[HSE06 hybrid DFT] NiHfP [P6̄m2], nickel-site aluminum, 1 out of 12: electronic density of states near the Fermi level (within about 0.4 eV) = 0.345 states/eV per atom
[r2SCAN meta-GGA] TiAl2 [Cmmm]: electronic density of states near the Fermi level (within about 0.4 eV) = 0.447 states/eV per atom